First-principles data

A surface Si atom (bonded to 4 Ti and 2 Si, and to Si of the adsorbate; level with the adsorbate-free surface's top heavy atom; one of 2 alike) beside intact adsorbed SiCl2 on TiSi$_2$(001) (Strukturbericht C54, clean surface) (adsorbed at a surface density of 0.64 × 10¹⁴ per cm²) was studied in RPBE ΔSCF on r²SCAN+rVV10 geometries (remark: its lab check passed, but had no case like this; the thin slab distorts; the surface is metastable, as it has a lower form; at best metastable, as a reacted form is lower), where its Si 2p3/2 core-level binding energy relative to E$_F$ (calibrated against one experimental peak) equals 99.24 eV and its Si 2p3/2 binding energy shift relative to the substrate peak equals 0.16 eV.

Within r²SCAN ΔSCF on r²SCAN+rVV10 geometries, a Si atom (in Cl4Si2; bonded to 3 Cl and Si) of the adsorbed product of the step O-H* + O-Si(SiCl3)Cl2* → (O)2Si(SiCl3)Cl* + HCl (earlier: Si2Cl6 binds at O-H and loses Cl as HCl; SiCl3 = trichlorosilyl) on OH/H-terminated Si(100)-(2×1) (one of each per dimer, all OH on the same side of the dimer row) (adsorbed at a surface density of 0.85 × 10¹⁴ per cm²) (remark: its lab check passed, but had no case like this; the surface is metastable, as it has a lower form; the product may have lower forms) is found to have an E$_B$(Si 2p3/2) (adsorbate-free surface E$_{vac}$ = 0, calibrated to one experimental line) of 107.41 eV, a Si 2p3/2 binding energy shift relative to the substrate peak of 3.84 eV, an initial-state Si 2p3/2 chemical shift referenced to the substrate signal of 2.24 eV and a final-state component of the Si 2p3/2 CLS (referenced to the substrate line) of 1.60 eV.

Within RPBE ΔSCF on r²SCAN+rVV10 geometries, a Si atom (in CH3Cl2Si; bonded to C and 2 Cl, and to Ti of the surface) of reacted SiMeCl3 (split into CH3Cl2Si (on Ti) and Cl (on Ti)) on bare TiN(100) (coverage 0.86 per nm²) (remark: its lab check passed, but had no case like this; other products may be lower) is found to have a Si 2p3/2 core-level binding energy relative to E$_F$ (calibrated against one experimental peak) of 101.13 eV.

Within r²SCAN ΔSCF on r²SCAN+rVV10 geometries, a surface Si atom (bonded to 4 Ni and Si, and to C and B of the adsorbate; level with the adsorbate-free surface's top heavy atom) beside intact adsorbed BMe3 on clean NiSi(010) surface (indexed in Pnma with b as the shortest axis) (adsorbed at a surface density of 0.89 × 10¹⁴ per cm²) (remark: its lab check passed, but had no case like this; the thin slab distorts; the surface is metastable, as it has a lower form) is found to have a Si 2p3/2 core-level binding energy relative to E$_F$ (calibrated against one experimental peak) of 100.07 eV, a Si 2p3/2 binding energy shift relative to the substrate peak of 0.50 eV, an initial-state Si 2p3/2 chemical shift referenced to the substrate signal of 0.44 eV and a final-state component of the Si 2p3/2 CLS (referenced to the substrate line) of 0.06 eV.

Within PBEsol ΔSCF on r²SCAN+rVV10 geometries, a Si atom (in C5H16NSi, which has no bond to the surface; bonded to N and 3 C) of reacted SiMe3(NMe2) (turned into C5H16NSi (with H from the slab, with no bond to the surface)) on α-quartz SiO2(10-10) with 7.6 vicinal silanols per nm² (coverage 0.76 per nm²) (remark: its lab check passed, but had no case like this; other products may be lower) is found to have an E$_B$(Si 2p3/2) (adsorbate-free surface E$_{vac}$ = 0, calibrated to one experimental line) of 107.21 eV and a Si 2p3/2 binding energy shift relative to the substrate peak of -1.32 eV.

A Si atom (in Cl3Si; bonded to 3 Cl, and to Si of the surface) of the adsorbed product of the step SiCl3* → SiCl2* + Cl* (earlier: Si2Cl6 dissociates at its bond to SiCl3; SiCl3 = trichlorosilyl) on bare β-Si3N4(0001) (coverage 0.67 per nm²) was studied in r²SCAN ΔSCF on r²SCAN+rVV10 geometries (remark: its lab check passed, but had no case like this; the surface is metastable, as it has a lower form; the product may have lower forms), where its E$_B$(Si 2p3/2) (adsorbate-free surface E$_{vac}$ = 0, calibrated to one experimental line) equals 107.57 eV, its Si 2p3/2 binding energy shift relative to the substrate peak equals 0.76 eV, its initial-state Si 2p3/2 chemical shift referenced to the substrate signal equals 0.90 eV and its final-state component of the Si 2p3/2 CLS (referenced to the substrate line) equals -0.14 eV.

Within HSE06 ΔSCF on r²SCAN+rVV10 geometries, a Si atom (in Cl2HSi; bonded to H and 2 Cl, and to O of the surface) of reacted SiHCl3 (split into Cl2HSi (on O) and Cl (on La)) on hydroxylated (0001) surface of hexagonal La$_2$O$_3$ with 10.0 OH groups per nm² (adsorbed at a surface density of 0.83 × 10¹⁴ per cm²) (remark: its lab check passed, but had no case like this; one of several forms of this termination; the surface is metastable, as it has a lower form; other products may be lower; a little less sure, as it converged slowly) is found to have an E$_B$(Si 2p3/2) (adsorbate-free surface E$_{vac}$ = 0, calibrated to one experimental line) of 106.48 eV.

Within r²SCAN ΔSCF on r²SCAN+rVV10 geometries, a Si atom (bonded to 3 Cl and Si, and to 2 O of the surface) of intact adsorbed Si2Cl6 on amorphous HfO$_2$ with 6.7 OH groups/nm² (adsorbed at a surface density of 0.84 × 10¹⁴ per cm²) (remark: its lab check passed, but had no case like this; one small patch, and a learned potential made the glass; at best metastable, as a reacted form is lower) is found to have an E$_B$(Si 2p3/2) (adsorbate-free surface E$_{vac}$ = 0, calibrated to one experimental line) of 106.95 eV.

A Si atom (in C5H16NSi2; bonded to N and 3 C) of reacted SiMe3(NHSiMe3) (split into C5H16NSi2 (on Pt) and CH3 (on Pt)) on bare Pt(111) surface (adsorbed at a surface density of 0.94 × 10¹⁴ per cm²) was studied in PBEsol ΔSCF on r²SCAN+rVV10 geometries (remark: its lab check passed, but had no case like this; other products may be lower), where its Si 2p3/2 core-level binding energy relative to E$_F$ (calibrated against one experimental peak) equals 100.41 eV.

A Si atom (in Cl5Si2; bonded to 2 Cl and Si, and to O of the surface) of the adsorbed product of the step O-H* + Si2Cl6 → O-Si(SiCl3)Cl2* + HCl (SiCl3 = trichlorosilyl) on Si0.5Ge0.5(100), with OH on each dimer's Si and H on its Ge, on alternate sides of the row (coverage 0.82 per nm²) was studied in r²SCAN ΔSCF on r²SCAN+rVV10 geometries (remark: its lab check passed, but had no case like this; one random arrangement of the alloy; the product may have lower forms), where its E$_B$(Si 2p3/2) (adsorbate-free surface E$_{vac}$ = 0, calibrated to one experimental line) equals 107.33 eV, its Si 2p3/2 binding energy shift relative to the substrate peak equals 3.69 eV, its initial-state Si 2p3/2 chemical shift referenced to the substrate signal equals 2.18 eV and its final-state component of the Si 2p3/2 CLS (referenced to the substrate line) equals 1.51 eV.

Within PBEsol ΔSCF on r²SCAN+rVV10 geometries, a Si atom (bonded to 2 Cl, and to 3 Ir of the surface) of intact adsorbed SiCl2 on bare Ir(111) (coverage 0.98 per nm²) (remark: its lab check passed, but had no case like this; at best metastable, as a reacted form is lower) is found to have a Si 2p3/2 core-level binding energy relative to E$_F$ (calibrated against one experimental peak) of 100.50 eV.

A Si atom (in CH3Cl2Si; bonded to C and 2 Cl, and to O of the surface) of reacted SiMeCl3 (split into CH3Cl2Si (on O and Zr) and Cl (on Zr)) on bare, unpassivated ($\bar{1}$11) surface of the monoclinic polymorph of ZrO$_2$ (adsorbed at a surface density of 0.75 × 10¹⁴ per cm²) was studied in PBEsol ΔSCF on r²SCAN+rVV10 geometries (remark: its lab check passed, but had no case like this; other products may be lower), where its E$_B$(Si 2p3/2) (adsorbate-free surface E$_{vac}$ = 0, calibrated to one experimental line) equals 107.87 eV.

A Si atom (bonded to 3 O and C) of intact adsorbed SiPh(OMe)3 on bare Mo(110) surface (adsorbed at a surface density of 0.65 × 10¹⁴ per cm²) was studied in PBEsol ΔSCF on r²SCAN+rVV10 geometries (remark: its lab check passed, but had no case like this), where its Si 2p3/2 core-level binding energy relative to E$_F$ (calibrated against one experimental peak) equals 102.32 eV.

A surface Si atom (bonded to 3 C, and to C of the adsorbate; 0.1 Å above the adsorbate-free surface's top heavy atom) beside reacted SiMe3Cl (split into C2H6ClSi (on C and Si) and CH3 (on Si)) on bare 4H-SiC(11$\bar{2}$0) (adsorbed at a surface density of 0.93 × 10¹⁴ per cm²) was studied in PBEsol ΔSCF on r²SCAN+rVV10 geometries (remark: its lab check passed, but had no case like this; other products may be lower), where its E$_B$(Si 2p3/2) (adsorbate-free surface E$_{vac}$ = 0, calibrated to one experimental line) equals 105.43 eV and its Si 2p3/2 binding energy shift relative to the substrate peak equals -0.14 eV.

Within RPBE ΔSCF on r²SCAN+rVV10 geometries, a Si atom (bonded to 2 N and 2 C) of intact adsorbed SiMe2(NMe2)2 on bare Al(111) (coverage 0.91 per nm²) (remark: its lab check passed, but had no case like this; the hole is probably overscreened in this small cell) is found to have a Si 2p3/2 core-level binding energy relative to E$_F$ (calibrated against one experimental peak) of 102.17 eV.

Within PBEsol ΔSCF on r²SCAN+rVV10 geometries, a Si atom (in ClH2Si; bonded to 2 H and Cl, and to F of the surface) of reacted SiH2Cl2 (split into ClFH2Si (with F from the slab, with no bond to the surface) and Cl (on Al)) on AlN(10-10), with one F on each top Al and one H on each top N (adsorbed at a surface density of 1.08 × 10¹⁴ per cm²) (remark: its lab check passed, but had no case like this; other products may be lower) is found to have an E$_B$(Si 2p3/2) (adsorbate-free surface E$_{vac}$ = 0, calibrated to one experimental line) of 108.83 eV.

A Si atom (bonded to 2 F and H, and to 3 Ru of the surface) of intact adsorbed SiF2 on H-covered Ru(0001) (θ = 1 ML, fcc sites) (adsorbed at a surface density of 0.99 × 10¹⁴ per cm²) was studied in RPBE ΔSCF on r²SCAN+rVV10 geometries (remark: its lab check passed, but had no case like this; a bond of the surface opens), where its Si 2p3/2 core-level binding energy relative to E$_F$ (calibrated against one experimental peak) equals 101.15 eV.